Computed values

crystal, space group, theory, mean distance between the antimony site and the 12 closest atoms [Å]
In2Sb, C2/m, PBEsol, 3.374
AgIn2Sb, Cm, PBEsol, 3.343